According to DFT-r2SCAN, GeTa(PO4)3 (R3c) has an ordinary refractive index of 1.726 and a n (E ∥ c) of 1.694.
According to DFT-r2SCAN, Na4MgGe2Se6 (C2) has a refractive index for light polarized at θ = 14° from z and φ = 0° from x of 2.181, a refractive index for light polarized at θ = 76° from z and φ = 180° from x of 2.255 and a refractive index n_b (E ∥ b) of 2.328.
According to DFT-r2SCAN, GaAlSb2 (I-42d) has an ordinary refractive index of 3.497 and a n (E ∥ c) of 3.481.
At the DFT-r2SCAN level, SrCaAs2 (P-62m) shows an ordinary refractive index of 2.489 and a n (E ∥ c) of 3.281.
According to r²SCAN and r²SCAN+rVV10, TeS (P1) has a refractive index for light polarized at θ = 85° from z and φ = 100° from x of 3.069, a refractive index for light polarized at θ = 78° from z and φ = 9° from x of 3.332 and a refractive index for light polarized at θ = 13° from z and φ = −147° from x of 3.861.
At the r²SCAN and r²SCAN+rVV10 level, MgZnTe2 (P3m1) shows an ordinary refractive index of 2.518 and a n (E ∥ c) of 2.483.
At the DFT-r2SCAN level, Rb2LiAsO4 (Cmc2_1) shows a refractive index for light polarized along the a axis of 1.598, a refractive index n_b (E ∥ b) of 1.596 and a n (E ∥ c) of 1.602.
According to DFT-r2SCAN, Cd2ZnTe3 (Cc) has a refractive index for light polarized at θ = 28° from z and φ = 180° from x of 2.756, a refractive index for light polarized at θ = 62° from z and φ = 0° from x of 2.769 and a refractive index n_b (E ∥ b) of 2.770.